First-principles data

With HSE06, we obtain for Sc2LaNO2 (11-20) [P-3m1, trigonal] (film thickness 4.8 Å) a D(E) averaged from about 0.2 eV below to about 0.2 eV above EF of 0.275 states/eV per atom.
Calculations on Zn2Ag2TeO6 [C2/m, monoclinic] with LDA yield an effective mass of electrons of 0.48 mₑ.
Calculations on a thin (100)-oriented layer of VZnAgO4 (approx. thickness 8 Å, Se instead of the outermost O) with PBEsol yield an E_vac − E_CBM of 4.21 eV.
With r2SCAN, we obtain for a thin (100)-oriented layer of Sc5SiSe4 (film thickness ~9 Å, {310}-oriented with respect to the parent cubic axes) a D(E) averaged from about 0.2 eV below to about 0.2 eV above EF of 0.489 states/eV per atom.
Calculations on Zr substituting for Nb in SrNbIr [P4/nmm] (1 in 8) with r2SCAN+SOC yield a D(E) averaged from about 0.4 eV below to about 0.4 eV above EF of 0.774 states/eV per atom.
Calculations on a thin (100)-oriented layer of NiPd3Fe2 (thickness ≈ 12 Å, indexed as {112} in the underlying tetragonal cell, Co substituted for the outermost Fe) with HSE06 yield a D(E) averaged from about 0.2 eV below to about 0.2 eV above EF of 0.277 states/eV per atom, a spin polarization near the Fermi level of -42.91 % and a max. atomic spin moment ms of 3.577 μB.
Calculations on IrZrAs (100) [Imm2, orthorhombic] (film thickness 4.1 Å) with r2SCAN+rVV10 yield a work function φ of 4.41 eV.
Calculations on Ga3InPAs3 (010) [P1, triclinic] (film thickness 6.0 Å) with HSE06 yield a calculated band gap Eg of 0.93 eV.
Calculations on BeHg3Te2S2 [Cmm2] with WC (remark: doubtful: it includes the strain energy of another functional's geometry) yield an E_form of -0.26 eV/atom.
Calculations on a neutral Ca-on-Sr antisite in SrCaRu2Ge2 [P4mm] (24-atom cell, from the pure elements) with r2SCAN yield a formation energy E_f of -0.15 eV.
Calculations on P_N (next to 3 Mg and 2 Ta) in TaMg2N3 [C2/c, monoclinic] (substitution level 1/24) with DD-PBE0 yield a calculated largest gap near EF of 2.486 eV and a calculated HOMO-LUMO energy gap ΔEHL of 2.486 eV.
Calculations on FeCo4Al3 [P4/mmm] with PBEsol+DMFT yield a largest local d moment surviving at long times in the paramagnet of 2.512 μB and a maximum instantaneous local moment of a d shell of 2.740 μB.
Calculations on CdSn5Te5Se [Cm, monoclinic] with PBEsol yield an atomic volume of 29.4 Å³/atom.
With PBEsol, we obtain for neutral V_Ge in CdLi2Ge [Fm-3m, cubic] (32-atom supercell, elemental reference states) a formation energy E_f of 0.87 eV.
With WC, we obtain for Sn substituting for As in Ca2ZnNAs [P4/mmm] (1 in 6) a D(E) averaged from about 0.4 eV below to about 0.4 eV above EF of 0.130 states/eV per atom.
With HSE06, we obtain for InGa4ScN6 [Pmm2] an average distance from In to its 4 nearest neighbors of 2.137 Å.
Calculations on Gd_U in UCs2Br6 [Fm-3m, cubic] (substitution level 1/4) with HSE06 (remark: doubtful: the cells may be in different spin or electronic states, so their differences needn't come from the stated change) yield a calculated largest gap near EF of 1.726 eV.
Calculations on CdAl4As4S [Cm] with HSE06 yield a 50th-percentile optical transition energy of 5.372 eV.
Calculations on Sn_Al in AlZr5Sb3 [P6_3/mcm, hexagonal] (substitution level 1/4) with r2SCAN yield a D(E) averaged from about 0.4 eV below to about 0.4 eV above EF of 0.439 states/eV per atom.
With r2SCAN, we obtain for the (100) surface of TaMo3 [C2/m] (7.9 Å film) a calculated band gap Eg of 0.00 eV.
With r2SCAN, we obtain for ZnVO3 [Cmcm] an E_form of -2.23 eV/atom.
Calculations on the (010) surface of Sr2N2F [C2/c] (8.4 Å film) with SG4 (remark: doubtful: it includes the strain energy of another functional's geometry) yield a surface energy per unit area of 0.78 J m-2.
With r2SCAN, we obtain for Se substituting for Bi (8-fold site) in Ba2ZnBi2 [Cmc21] (1 in 12) (remark: doubtful) a ΔE_sub of -1.75 eV.
Calculations on neutral V_S (next to 2 Cu and 2 Rh) in Cu3Rh3S8 [R-3m, rhombohedral] (28 atoms/cell) with r2SCAN yield a D(E) averaged from about 0.4 eV below to about 0.4 eV above EF of 0.534 states/eV per atom.